Q: What does rev-vdW-DF2//r2SCAN+rVV10 give for the reaction O-H* + MoCl5 → O-MoCl4* + HCl at a full inhibitor layer of butanethiol (bound by BuSH + OH* → C4H9S* + H2O; 3.0 per nm²), less one molecule per cell, on hydroxylated monoclinic ZrO2 (-111) surface with a bridging OH density of 4.5 nm⁻² (supercell area of 1.33 nm²) (remark: not checked against measurements; from a constrained structure, not a true saddle; the true top may be higher)?
A: The transition-state energy relative to the separated reactants is -0.51 eV, the activation energy Ea referenced to the adsorbed state is 1.53 eV and the change in transition-state energy on inhibition, inhibited minus uninhibited, most favourable site on each surface is 1.19 eV.

Task: estimate the HSE06-D3(BJ)//r2SCAN+rVV10 result for the reaction NH2* + MeSH → SMe* + NH3 (MeSH = methanethiol) on a-Si3N4 with an areal density of 4.3 per nm² for NH2 and 4.3 per nm² for NH (supercell area of 1.16 nm²) (remark: r2SCAN+rVV10 missed its lab check on barriers; its edge-sharing tetrahedra may be unusually reactive; one patch of a glass that a learned potential made; the slab has a lower form).
Answer: activation energy Ea referenced to the adsorbed state 1.10 eV and transition-state energy relative to the separated reactants 0.39 eV

Q: What does HSE06 give for a hydrogen–vacancy defect pair (H(i)–V(Zr)) in hafnium zirconate (Pc) (ordered alloy, ground-state structure in each charge state) (remark: not checked against measurements)?
A: The lowest of the three principal elastic dipole components, charge -3, Fermi level pinned to the VBM (positive = lattice dilation) is 2.8 eV, the intermediate principal value of the elastic dipole tensor (positive = expansive) for charge state -3, Fermi level at the VBM is 12.1 eV and the largest eigenvalue of the defect force-dipole tensor at charge -3, with the Fermi level at the valence band edge (positive when the defect expands the lattice) is 14.6 eV.

Task: estimate the PBE0-D3(BJ)//ωB97X-D3(BJ) result for the gas-phase dissociation SnCl3(dmae) → SnCl2(dmae) + Cl (dmae: 2-dimethylaminoethoxo) (remark: not checked against measurements).
Answer: bond dissociation energy at 0 K 3.53 eV

Q: What does r2SCAN give for a Zn atom (neighbours O at 1.89, 1.92 and 1.97 Å; nearest metal Zn at 2.69 Å; 2.05 Å from the defect) at an O vacancy holding one H (charge 0; as H on metal; the missing O was bonded to 2 In and 2 Zn; nearest metals In at 1.9 Å, Zn at 2.0 Å, Zn at 2.2 Å, In at 2.7 Å and Zn at 3.5 Å) in amorphous In-Ga-Zn oxide (In:Ga:Zn = 1:1:2) (remark: not checked against measurements; a learned potential made the glass; the isotropic part lacks core polarization; this form is never the stable one in HSE06)?
A: The isotropic part of the ⁶⁷Zn hyperfine interaction is -11.6 MHz, the principal value of A(⁶⁷Zn) with the smallest magnitude is -5.2 MHz, the ⁶⁷Zn HFC tensor principal value of intermediate magnitude is -13.2 MHz and the ⁶⁷Zn hyperfine coupling Azz (largest-magnitude principal value) is -16.3 MHz.

Task: estimate the r2SCAN+rVV10 result for the reaction Co(C5H5)(CO)* → Co(C5H5)* + CO* (further dissociation; following CoCp(CO)2 → Co(C5H5)(CO)* + CO*; the grafted Co is bonded to three Mo of the surface) on pristine Mo(110) surface (surface supercell of 1.12 nm²).
Answer: ZPE correction to the barrier -0.01 eV and change in the calculated reaction energy on including ZPE -0.01 eV

Q: What does LC-ωPBE-D3(BJ)/SMD//B3LYP-D4 give for H3O⁺-mediated Si–N bond hydrolysis in Si(NH2)3–NHSi(CH3)3 (SiCN cluster model) in aqueous solution (3 extra explicit H2O, [etchant] = 1 M, associative pathway) (remark: this method missed its lab check; the vibrations don't confirm a saddle)?
A: The G_rel of the 6th TS (Si–N bond scission, T = 25 °C, zero at separated reactants) is -36.8 kJ/mol.

Q: What does r2SCAN-D4//ωB97X-D3(BJ) give for the gas-phase reaction Hf(CH3)2Cp2 + Si(OH)(OSiH3)3 → Hf(OSi(OSiH3)3)(CH3)2Cp + CpH (second reactant: a molecular model of a lone silanol; surface modeled: silica) (remark: not checked against measurements; part of the path wasn't followed, so the barrier may be higher)?
A: The 298 K activation enthalpy for the singlet channel measured from the separated-reactant asymptote is 38.8 kJ/mol.

Q: What does harmonic transition-state theory on r2SCAN+rVV10//rev-vdW-DF2 give for the reaction NHN* → N2* + H* on Ni(111) (remark: the same calculation in rev-vdW-DF2 missed its lab check on barriers)?
A: The base-10 logarithm of the forward reaction rate constant in s⁻¹ at 200 °C is 8.1, the base-10 logarithm of the forward reaction rate constant in s⁻¹ at 300 °C is 9.0, the base-10 logarithm of the forward reaction rate constant in s⁻¹ at 400 °C is 9.6 and the log10(k_rev/s⁻¹) at 300 °C, per site at unit coverages is -3.2.

Q: What does a mean-field microkinetic model on optB88-vdW//rev-vdW-DF2 (worse than guessing on published processes) give for thermal ALD of NiSi on Ni/Si-terminated NiSi(111) from NiCl2, then Si2Cl6, then H2 (doses: 10 Pa for 2 s then 100 Pa for 10 s then 100 Pa for 10 s, with 5 s purges) (remark: this model missed its lab check; growth from the precursor alone may be false; self-limited growth, off the film's composition; the amount may depend on the film's assumed reach)?
A: The net growth per cycle (GPC) of Ni at 200 °C is 5.6 atoms/nm², the net growth per cycle (GPC) of Si at 200 °C is 2.8 atoms/nm², the net growth per cycle (GPC) of Ni at 300 °C is 7.4 atoms/nm², the net growth per cycle (GPC) of Si at 300 °C is 3.7 atoms/nm², the net growth per cycle (GPC) of Ni at 400 °C is 16 atoms/nm² and the net growth per cycle (GPC) of Si at 400 °C is 8.0 atoms/nm².

Q: What does HSE06 on r2SCAN geometries give for an ordered alloy formed by replacing 1 out of every 8 N atoms with P in aluminium nitride (P6_3mc) (wurtzite, charge-neutral Al8N7P supercell, space group P3m1, uniaxial tension along [0001], other stress components relaxed) (remark: on a coarse k-mesh that may miss the band edges)?
A: The bandgap between the highest occupied and lowest unoccupied states at the maximum of the r2SCAN stress–strain curve (zero if the guest species contributes free carriers) is 2.37 eV.

Task: estimate the non-spin-polarized r2SCAN+rVV10//rev-vdW-DF2 result for the reaction CH3CH* → CH3C* + H* on δ-Ni2Si(100) (remark: the same calculation in rev-vdW-DF2 missed its lab check; these minima needn't be the lowest).
Answer: forward activation energy from the local minimum immediately preceding the transition state 0.393 eV and transition-state energy relative to the local minimum just after it on the reaction path 0.091 eV

Q: What does RPBE//rev-vdW-DF2 give for the reaction ScCp3(g) + 3 AlH3(N(CH3)3)(g) → Al3Sc(s) + 3 CpH(g) + 3 N(CH3)3(g) + 3 H2(g) (remark: this method missed its lab check, putting depositions too far uphill)?
A: The electronic reaction energy ΔEr is 0.05 eV, the ΔG_rxn (200 °C, each gas at 1 bar) is -3.16 eV, the ΔG_rxn (300 °C, each gas at 1 bar) is -3.82 eV and the ΔG_rxn (400 °C, each gas at 1 bar) is -4.47 eV.

Q: What does transition-state theory on optB88-vdW//r2SCAN+rVV10 (no better than guessing on published processes) give for the initial uptake of (cyclopentadienyl)tris(dimethylamido)hafnium after the inhibitor 1,3-dimethylimidazol-2-ylidene (100 Pa; a layer with a one-molecule gap in each cell wherever it stays, which leaves SiO2 with none) on clean W(110) compared with amorphous SiO2 with an OH density of 4.1 nm⁻² (precursor partial pressure 10 Pa) (remark: r2SCAN+rVV10 missed its lab check on sticking probabilities; first steps on ideal surfaces, not a film's selectivity; one patch of a glass that a learned potential made; the slab has a lower form; this approach missed its lab check on selectivity; uptake on SiO2 may be too high; uptake on W(110) is rough)?
A: The log10 of the uptake rate ratio of W(110) to SiO2 at 150 °C is -3.4, the log10 of the uptake rate ratio of W(110) to SiO2 at 250 °C is -4.9 and the log10 of the uptake rate ratio of W(110) to SiO2 at 350 °C is -5.8.

Q: What does r2SCAN+rVV10 give for one H2 molecule in amorphous-phase Al3O3N (site of lowest insertion energy in one supercell, nearest atom of the unperturbed glass 2.27 Å from its center, tightest contact H–O 2.07 Å, thermal motion neglected) (remark: a learned potential made the glass; for the intact gas, which may also react with the glass)?
A: The total Bader charge of the molecule is -0.03 e, the guest molecule bond length is 0.748 Å, the greatest distance moved by any atom of the glass is 0.13 Å and the glass deformation energy E_def is 0.09 eV.

Q: What does RPBE//r2SCAN+rVV10 give for the reaction Rh* + HCOOH(g) → Rh(HCOO)(g) + 0.5 H2(g) at the added Rh atom (originally bonded to 3 Rh) on Rh(111) with an adatom (cell area 1.55 nm²) (remark: not checked against measurements; its electronic state is in doubt; r2SCAN+rVV10's magnetism here may be an artefact)?
A: The overall reaction energy, normalized per atom removed is 2.76 eV.

Task: estimate the ωB97M-V//ωB97X-D3(BJ) result for gas-phase ligand exchange between AlF3 and Al(CH3)3 to form Al(CH3)F2 and Al(CH3)2F (remark: not checked against measurements).
Answer: ΔrH(298 K) -40.4 kJ/mol, ΔG_rxn (100 °C, 1 bar) -47.7 kJ/mol, ΔG_rxn (200 °C, 1 bar) -49.7 kJ/mol, ΔG_rxn (300 °C, 1 bar) -51.6 kJ/mol and ΔG_rxn (400 °C, 1 bar) -53.6 kJ/mol

Task: estimate the r2SCAN+rVV10 result for the etch step *RuCl + *Cl → RuCl2(g) (the Ru is an adatom, and takes Cl from the terrace) on Ru(0001) with 4.0 Cl per nm² on its terrace (1.01 nm² cell) (remark: not checked against measurements).
Answer: reaction energy with the product kept adsorbed in its lowest-energy geometry found -0.20 eV

Task: estimate the r2SCAN result for an O atom (bonded to 1 In, 1 Ga and 1 Zn; to 1 In, 1 Ga and 2 Zn without the defect; 3.92 Å from the defect) at an O vacancy holding two H (charge 0; as two H on metals; the missing O was bonded to 1 In, 2 Ga and 1 Zn; nearest metals Ga at 1.8 Å, Ga at 2.1 Å, In at 2.1 Å, Zn at 2.6 Å and Zn at 3.6 Å) in non-crystalline In–Ga–Zn oxide with [In]:[Ga]:[Zn] = 1:2:1 (remark: such values missed their lab check; a learned potential made the glass).
Answer: ¹⁷O QCC (C_Q) -4.52 MHz and quadrupolar asymmetry parameter ηQ 0.30

Task: estimate the ωB97X-D3(BJ) result for the product complex of the gas-phase reaction WCl5 + SiH(NH2)3 → WHCl4 + SiCl(NH2)3 (doublet; second reactant: a molecular model of a hydride on nitride; surface modeled: silicon nitride).
Answer: W–Cl separation for the bond that undergoes scission in the reaction 4.17 Å, W-Cl Mayer bond order (bond broken by the reaction) 0.00, Si–H separation for the bond that undergoes scission in the reaction 3.23 Å, Si-H Mayer bond order (bond broken by the reaction) 0.00, separation of the tungsten and hydrogen atoms between which the reaction forms a bond 1.69 Å and Mayer bond order of the W–H bond formed in the reaction 0.91

Task: estimate the ωB97M(2)//PBE0-D3(BJ) result for the gas-phase reaction Zn(CF3)Cl → ZnCl + CF3 (remark: the same calculation in ωB97M-V missed its lab check).
Answer: BDE at 298 K 300.6 kJ/mol

Task: estimate the r2SCAN+rVV10 result for isolated Re atom on a suspended pristine 1T-HfSe2 monolayer (adsorption configuration, supercell of 48 atoms excluding the adatom).
Answer: E_HOMO − E_vac (atom side) -5.16 eV and lowest unoccupied molecular orbital (LUMO) energy with respect to the vacuum on the atom's side of the sheet -4.87 eV

Task: estimate the RPBE//rev-vdW-DF2 result for H2 adsorbed on Si-terminated C54-TiSi2(111) precovered with 8.8 Si per nm² (1.36 nm² cell) (remark: the same calculation in rev-vdW-DF2 missed its lab check on clean surfaces).
Answer: adsorption energy (negative values indicate binding) 0.02 eV and adsorption energy penalty vs. the clean surface (positive = weaker binding) 0.01 eV

Q: What does PBE0-D3(BJ) give for the gas-phase reaction In(Me-amd) → In + Me-amd (Me-amd: N,N'-dimethylacetamidinato)?
A: The shortest In-N bond length to the leaving ligand in the reactant is 2.311 Å, the maximum In-N distance to the leaving ligand in the reactant is 2.317 Å, the total Mayer-Wiberg bond order to the leaving ligand is 0.95, the atoms-in-molecules (AIM) charge on the leaving ligand in the reactant is -0.65 e and the unrelaxed electronic dissociation energy is 349 kJ/mol.

Q: What does HSE06 give for C on Si's site next to interstitial H in diamond cubic Si (Fd-3m) (charge 0, spin 1/2, about C3v symmetry, nucleus: Si with 4 Si at 2.35 to 2.36 Å, 5.68 Å from the atom with the most spin, mean of 3 alike)?
A: The net spin within the atom's Voronoi cell is 0.021 electrons, the s-orbital spin population in the atom's PAW sphere is 0.003 electrons and the Np↑ − Np↓ in the atom's PAW sphere is 0.007 electrons.

Q: What does TASK on r2SCAN geometries give for 3C-SiC (space group F-43m) doped with 1.5×10²¹ cm⁻³ B occupying 3.12% of the C sites (neutral dopants in a periodic supercell, undoped r2SCAN lattice parameters, without SOC) (remark: not checked against measurements; its carriers are neither clearly free nor bound; the valence band edge is ill-defined)?
A: The calculated ⟨E⟩ − Ev of the majority-spin impurity band in the bandgap is 0.10 eV, the calculated in-gap impurity band minimum above the VBM (majority spin) is -0.11 eV, the calculated top of the majority-spin in-gap impurity band relative to the VBM is 0.25 eV, the filling fraction of the dopant-induced majority-spin band in the gap is 89 %, the B-projected weight of the in-gap impurity band (majority spin) is 14 % and the contribution of the atoms neighboring B to the majority-spin in-gap impurity band is 14 %.

Q: What does LC-ωPBE-D3(BJ)/SMD//B3LYP-D4 give for hydrolytic cleavage of the gallium–arsenic bond of the GaAs model compound Ga(OH)2(H2O)-AsH2 facilitated by aqueous NH3 (3 extra explicit H2O, [etchant] = 1 M, hydrolysis pathway) (remark: this method missed its lab check; a structure keeps a stray imaginary mode; includes the metal's uptake of water; the metal may hold too few waters)?
A: The ΔG of INT relative to isolated reactants at 25 °C (bond uncleaved, no new non-water ligand on the metal) is 24.0 kJ/mol.

Task: estimate the r2SCAN result for an O atom (bonded to 2 In, 1 Ga and 1 Zn; 3.73 Å from the defect) at interstitial H (charge -1; as H on metal; nearest metals Zn at 1.6 Å, Zn at 1.8 Å, In at 2.7 Å, In at 2.7 Å and Zn at 3.2 Å) in InGaZnO4 with an amorphous structure (remark: such values missed their lab check; a learned potential made the glass; usually not the lowest form at this charge; includes a lasting rearrangement of the glass).
Answer: ¹⁷O QCC (C_Q) 2.92 MHz and quadrupolar asymmetry parameter ηQ 0.68

Task: estimate the HSE06-D3//r2SCAN+rVV10 result for N2O adsorbate on a hydroxylated monoclinic HfO2(-111) surface with terminal and bridging OH coverages of 2.3 and 2.3 per nm², respectively (adsorbed as the whole molecule, 0.76 per square nanometre) (remark: not checked against measurements).
Answer: E_ads (negative for stable adsorption) -0.56 eV

Q: What does PBE0-D3(BJ)//ωB97X-D3(BJ) give for the gas-phase dissociative ionization e⁻ + CF2=CFCH=CH2 → CH2CHCFCF⁺ (rearranged) + F + 2 e⁻ (parent molecule: 1,1,2-trifluoro-1,3-butadiene)?
A: The 0 K thermochemical threshold energy is 12.28 eV.

Q: What does ωB97M(2)//PBE0-D3(BJ) give for the gas-phase reaction WF2 → WF + F (remark: spin-orbit coupling is treated only roughly; a ground state's spin is unsure)?
A: The BDE at 298 K is 609.1 kJ/mol.

Q: What does B2GP-PLYP-D3(BJ)//ωB97X-D3(BJ) give for the gas-phase ion-pair formation e⁻ + GaMe2Ph → GaMePh⁺ + CH3⁻ + e⁻ (remark: not checked against measurements)?
A: The 0 K thermochemical threshold energy is 9.04 eV.